DFT results

r2SCAN+D4 run on AlTe3 in Ibam, (510) surface (remark: perhaps lowered by a distortion) finished: surface energy = 0.12 J/m2
r2SCAN+D4 run on C32H34BO4N in P1, (001) surface finished: surface energy = 0.14 J/m2